Calculated properties

1. molecular H2 at an interstitial site in a-InGaZnO4: DD-PBE0 (remark: a learned potential made the glass; not checked against measurements) standard deviation over sites beside voids of the lowest single-hop barrier (charge 0, from H2 to one H on metal and a hydroxyl) 0.15 eV, standard deviation over sites beside voids of the lowest single-hop barrier (charge 0, H2 moves to another place) 0.54 eV